Janus SnSSe (P3m1) (biaxial ε$_∥$ = +1.5%, (0001) plane) was studied in PBE+D3(BJ), where its electron effective mass equals 0.31 m_e.
Within r2SCAN meta-GGA, InAl3N4 (P-6m2) is found to have an electron effective mass of 0.24 m_e.
cubic TiCaO$_3$ was studied in rSCAN, where its electron effective mass equals 0.59 m_e.
Within AM05, LaSnScTiO6 (F-43m) (on the lattice of LaSnAlTiO6) is found to have an electron effective mass of 0.74 m_e.
Ga$_3$ScO$_6$ (P$\bar{3}$m1) was studied in DFT-LDA, where its electron effective mass equals 0.28 m_e.
Within RPBE, Ta2O5 (Cmmm) (+4.5% biaxial strain in the (001) plane, other dimensions held) (remark: doubtful) is found to have an electron effective mass of 0.43 m_e.
SnGe$_2$SiO$_8$ (P3) was studied in GGA-PBEsol, where its electron effective mass equals 0.52 m_e.
Hf$_3$ZrO$_8$ (Immm) (with the lattice vectors of ZrTi$_3$O$_8$) was studied in GGA-PBEsol, where its electron effective mass equals 0.67 m_e.
Within r2SCAN+rVV10, TaPb$_2$BiO$_6$ (Amm2) (remark: doubtful: it relaxed to a cell whose proportions differ from the given one's by over 8%) is found to have an electron effective mass of 0.53 m_e.
Within GGA-PBE, VRbCl$_3$ (P6$_3$/mmc) is found to have an electron effective mass of 1.28 m_e.
MoSeTe (P-6m2) was studied in GGA-PBEsol, where its electron effective mass equals 0.70 m_e.
Sn$_3$S$_5$Se (P3m1) (+1% axial strain in the [11$\bar{2}$0] direction) was studied in PBE+D3, where its electron effective mass equals 0.39 m_e.